DFT results

Within transition-state theory on RPBE with r²SCAN+rVV10's prefactor, a H adatom on Os(0001) (remark: the same calculation in r2SCAN+rVV10 missed its lab check on barriers; only a scale, as the barrier is under 3 kT) is found to have a jump rate per path along the easiest diffusion direction at 250 °C of 1.7e+12 s⁻¹ and a jump rate per path along the easiest diffusion direction at 400 °C of 2.9e+12 s⁻¹. Sulfur at the nitrogen position adjacent to a gallium vacancy in wurtzite gallium(III) nitride (charge -1, spin 1/2, about C1 symmetry, nucleus: Ga with 3 N at 1.92 to 1.94 Å and 1 S at 2.27 Å, 5.27 Å from the atom with the most spin) was studied in hybrid DFT (HSE06), where its ⁶⁹Ga quadrupole coupling constant equals 23.8 MHz, its asymmetry parameter of the electric-field-gradient (EFG) tensor equals 0.32, its Voronoi atomic spin population ρ equals 0.006 electrons, its site-projected net spin of s character (PAW sphere) equals 0.001 electrons, its p-projected spin magnetization within the atom's PAW sphere equals 0.004 electrons and its d-orbital spin population in the atom's PAW sphere equals 0.001 electrons. Within r²SCAN with HSE06 band edges, ruthenium at the aluminum position in ordered In<sub>0.25</sub>Al<sub>0.75</sub>P in P-43m, cubic (alloy with an ordered atomic arrangement) (remark: a charge may not be stable) is found to have a lowest thermodynamically stable charge state of -2 e. Within r²SCAN on HSE06 geometries, gallium at the hafnium position adjacent to an oxygen vacancy in ordered Hf<sub>0.5</sub>Zr<sub>0.5</sub>O<sub>2</sub> in Pc, monoclinic (polar orthorhombic phase, Hf and Zr in alternate (001) planes, charge +2, spin 1/2, on the O site with 2 Hf and 1 Zr at a mean 2.11 Å, about C1 symmetry, nucleus: O with 2 Hf at 2.01 to 2.21 Å and 1 Zr at 2.15 Å, 2.7 Å from the atom with the most spin) (remark: in a test radical the isotropic part was over 25% off the all-electron value) is found to have an isotropic part of the ¹⁷O hyperfine tensor of -8.23 MHz and an anisotropic ¹⁷O hyperfine coupling constant b (A∥ = a + 2b) of -8.85 MHz. Within DD-r²SCAN + one-dimensional multiphonon theory with HSE06 coupling, copper at the zirconium position in monoclinic zirconium oxide in P2<sub>1</sub>/c, monoclinic (M<sub>tot</sub> = 0 μ_B at q = -1, M<sub>tot</sub> = 1 μ_B at q = -2) (remark: the spin is unsure; the host also self-traps holes; other routes probably dominate; such values missed their lab check badly, and real capture can be far faster) is found to have a hole capture cross-section σ<sub>p</sub> at 300 K via direct multiphonon emission, defect charge q = -2 before capture of 4.2e-16 cm². Ti(CH3CH(CH3)O)4 adsorbed on Si-terminated C54-TiSi2(111) precovered with 3.3 N(CH3)2 per nm² (slab area 1.82 × 10⁻¹⁴ cm² per cell) was studied in RPBE//rev-vdW-DF2 (remark: the same calculation in rev-vdW-DF2 missed its lab check on clean surfaces; it binds differently on the clean surface), where its E<sub>ads</sub> − E<sub>ads</sub>(clean surface), positive if weaker equals 0.14 eV. Within DFT (r2SCAN), a Ge dangling bond with mixed back-bonding (two Si, one Ge) near SiO<sub>2</sub>-covered relaxed Si<sub>0.75</sub>Ge<sub>0.25</sub>(001) (1.4 Å into the Si0.75Ge0.25 from interface 1, total charge +1, reaction: Ge-H + H on an anion → bare Ge + H2) (remark: one path at one site in one model; the same calculation in HSE06 missed its lab check) is found to have a reverse reaction barrier of 0.33 eV. Al<sub>2</sub>O<sub>3</sub>/Al<sub>0.25</sub>Ga<sub>0.75</sub>N(0001) interface with a nearby oxygen vacancy (amorphous Al<sub>2</sub>O<sub>3</sub> on Al<sub>0.25</sub>Ga<sub>0.75</sub>N(0001) (Ga face), interface no. 1, 3.1 Å from the interface into the Al<sub>2</sub>O<sub>3</sub>, site with 3 Al nearest neighbours) was studied in hybrid DFT (HSE06) (remark: one site in one model; not converged with the cell's size; a lower structure may be missing; this method missed its lab check), where its +2/0 trap level above the Al<sub>0.25</sub>Ga<sub>0.75</sub>N valence band edge equals 3.01 eV, its thermodynamic transition level (+2/0), energy below the conduction band edge of Al<sub>0.25</sub>Ga<sub>0.75</sub>N equals 0.70 eV, its Fermi level above the amorphous Al<sub>2</sub>O<sub>3</sub> VBM at which charge states +2 and 0 have equal formation energy equals 3.48 eV and its depth of the (+2/0) defect level below the conduction band edge of amorphous Al<sub>2</sub>O<sub>3</sub> equals 1.96 eV. Within ωB97M-V//ωB97X-D3(BJ), the protolysis reaction Al(C<sub>2</sub>H<sub>5</sub>)<sub>3</sub>(g) + CH<sub>3</sub>C(O)OH(g) → Al(CH<sub>3</sub>C(O)O)(C<sub>2</sub>H<sub>5</sub>)<sub>2</sub>(g) + C<sub>2</sub>H<sub>6</sub>(g) is found to have an enthalpy change of the reaction at 298 K of -232.5 kJ/mol, a reaction Gibbs energy Δ<sub>r</sub>G at 100 °C and 1 bar of -217.5 kJ/mol, a reaction Gibbs energy Δ<sub>r</sub>G at 200 °C and 1 bar of -213.7 kJ/mol, a reaction Gibbs energy Δ<sub>r</sub>G at 300 °C and 1 bar of -209.7 kJ/mol and a reaction Gibbs energy Δ<sub>r</sub>G at 400 °C and 1 bar of -205.8 kJ/mol. an O vacancy near the interface of HfO2/SiO2 on Si(001) (model 2) (amorphous SiO<sub>2</sub> at its second interface with HfO<sub>2</sub> (interface 3), 0.6 Å into the SiO<sub>2</sub>, site with 1 bonds to Hf and 1 to Si) was studied in hybrid DFT (HSE06) (remark: one site in one model), where its total spin magnetic moment (q = +2) equals 0.00 μ_B and its shortest distance between neighbouring atoms across the vacancy, Si-Hf, charge state +2 equals 4.26 angstrom. a Ga vacancy near the interface of Si3N4 on the polar faces of Al0.25Ga0.75N (3.9 Å into the Al0.25Ga0.75N from interface 2, the N face, (000-1), of Al0.25Ga0.75N against Si3N4, at a site bonded to 4 N) was studied in hybrid DFT (HSE06) (remark: one site in one model; the defect moves or rebonds away from this site; this method missed its lab check; includes rebonding), where its ΔQ = (Σ m<sub>i</sub> ΔR_i²)^½ between charge states +3 and +1 equals 12.4 amu^½ Å. Within DFT (r2SCAN), an H atom (of a hydroxyl; nearest O at 0.990 and 1.70 Å; its O has Zn at 2.00 Å (which has 3 O), Zn at 2.10 Å (4 O), Zn at 2.20 Å (5 O)) at interstitial H (charge -1; as a hydroxyl; nearest metals Zn at 2.3 Å, Zn at 2.4 Å, Zn at 2.6 Å, Ga at 2.6 Å and Zn at 2.6 Å) in amorphous gallium zinc oxide with an atomic Ga:Zn ratio of 1:5 (remark: such values missed their lab check, which had only other elements; a learned potential made the glass; metals trap two of the electrons, and in HSE06 such forms are almost never as stable as charge +1; includes a lasting rearrangement of the glass) is found to have a nuclear quadrupole coupling constant C_Q of ²H of 0.215 MHz and an EFG tensor asymmetry of 0.02.